DFT results

Formula	Symmetry	System	Theory	Remark	Result
CaGe	Cmcm	-	HSE06	doubtful	mean Fermi velocity ⟨vF⟩ 4.170 10⁵ m/s
NiAs-type VP	#194	initial structure: NiAs type	PBEsol	doubtful	mean Fermi velocity ⟨vF⟩ 2.525 10⁵ m/s; orientationally averaged unscreened plasma frequency 3.205 eV; unscreened plasma frequency along c 3.690 eV
Nb2C	#164	-	revTPSS	doubtful	mean Fermi velocity ⟨vF⟩ 2.771 10⁵ m/s
Mg2PtAg	#123	-	HSE06	-	mean Fermi velocity ⟨vF⟩ 10.05 10⁵ m/s